We ran r2SCAN on rhombohedral SrLu₂HfO₆ (R-3) (+2% biaxial strain in (0001), no Poisson relaxation) and found that its average electron effective mass is 0.45 m_e.
When tetragonal CuGa₂PS₂ (I-4m2) (+4.5% [001] uniaxial strain) is calculated with HSE06, the average electron effective mass is 0.19 m_e.
We ran r2SCAN on cubic barium zirconate and found that its average electron effective mass is 0.52 m_e.
When Ba2AuO2Br (R-3m) is calculated with r2SCAN, the average electron effective mass is 0.66 m_e.
When orthorhombic Ba₃HfTi₂O₉ (Amm2) (under biaxial strain of -2.25% in the (010) plane) is calculated with PBEsol, the average electron effective mass is 1.55 m_e.
We ran PBEsol on trigonal Pb₃P₂Se₆ (P-3) (+2% [1-100] uniaxial strain) and found that its average electron effective mass is 0.35 m_e.
When rhombohedral Rb₅LiSbAs (R3m) is calculated with PBEsol, the average electron effective mass is 0.13 m_e.
When rhombohedral Ag₃HfF₇ (R3m) is calculated with r2SCAN, the average electron effective mass is 0.61 m_e.
We ran LDA on rhombohedral Na₃AuS₂ (R32) (cell parameters taken from Ag₃AuS₂) and found that its average electron effective mass is 0.49 m_e.
Experiment gives unstrained GaSe (phase not stated) an electron mass of 1.6 m_e (along c, indirect-gap conduction band minimum). When delta-GaSe (P63mc) (+1.2% shear strain between [11-20] and [0001]) is calculated with rev-vdW-DF2, the average electron effective mass is 0.10 m_e.
When orthorhombic MgZn₄S₄Se (Imm2) is calculated with AM05, the average electron effective mass is 0.17 m_e.
When triclinic C₁₁H₁₅CuCl₂N₂O₂ (P1) (at a pressure of 1 GPa) is calculated with r2SCAN+D3(BJ) (remark: doubtful), the average electron effective mass is 5.42 m_e.
We ran WC on cubic perovskite sodium niobate (at a pressure of 2 GPa) (remark: doubtful) and found that its average electron effective mass is 0.39 m_e.
When calcite-type indium borate is calculated with LDA, the average electron effective mass is 0.45 m_e.
We ran PBEsol+D3(BJ) on C4H5BrClN3 (P-1) (at 0.5 GPa) (remark: doubtful) and found that its average electron effective mass is 4.97 m_e.
When monoclinic CuNbO₃ (C2/m) (uniaxially strained by +1.5% along [001], zero transverse strain) is calculated with PBEsol (remark: doubtful), the average electron effective mass is 1.59 m_e.
When tetragonal Ca₂B₂SiO₇ (P-42₁m) (+1% [100] uniaxial strain) is calculated with GLLB-SC, the average electron effective mass is 0.56 m_e.
We ran r2SCAN-L on trigonal HfTi₂SiC₄ (P3m1) and found that its average electron effective mass is 0.69 m_e.
We ran r2SCAN on orthorhombic lead hafnate (Ima2) ([001]–[010] shear strain: +4.5%) and found that its average electron effective mass is 0.41 m_e.
When cubic Ba₂PbTiO₆ (Fm-3m) (under biaxial strain of +2% in the (001) plane) is calculated with vdW-DF-C09 (remark: doubtful), the average electron effective mass is 0.34 m_e.
We ran r2SCAN on CaS2 (Pna21) and found that its average electron effective mass is 0.78 m_e.
We ran BEEF-vdW on trigonal Sc₂GaF₉ (P-3m1) (remark: doubtful) and found that its average electron effective mass is 4.54 m_e.
We ran r2SCAN+rVV10 on triclinic C₁₂H₁₂N₂Te₂ (P-1) (at a pressure of 2 GPa) and found that its average electron effective mass is 0.86 m_e.
We ran HSE06 on AuInGeSe4 (I-4) and found that its average electron effective mass is 0.13 m_e.
We ran PBEsol+U on tetragonal GdAgOSe (P4/nmm) and found that its average electron effective mass is 0.18 m_e.
When cubic perovskite lead zirconate is calculated with PBEsol, the average electron effective mass is 0.26 m_e.
We ran r2SCAN on orthorhombic scandium(III) selenide (Pnma) and found that its average electron effective mass is 0.55 m_e.
When orthorhombic SrCaMgPAs (Cmc2₁) is calculated with GLLB-SC, the average electron effective mass is 0.38 m_e.
We ran r2SCAN+D3(BJ) on Sn5SSe9 (P3m1) and found that its average electron effective mass is 0.35 m_e.
Experiment gives unstrained Ge (Fd-3m) an electron mass of 0.082 m_e (light electrons (smaller of two masses)). When ST12 germanium (under biaxial strain of +0.5% in the (001) plane) is calculated with PBEsol, the average electron effective mass is 0.07 m_e.
We ran HSE06 on orthorhombic CsMg₃ZnPAs₂ (Pmm2) and found that its average electron effective mass is 0.30 m_e.
We ran LDA on rocksaline MgWN₂ (remark: doubtful) and found that its average electron effective mass is 0.65 m_e.